Simulation summary

BaPb2S3 (P-3m1)
functional: DFT (LDA)
energy of formation: -1.14 eV/atom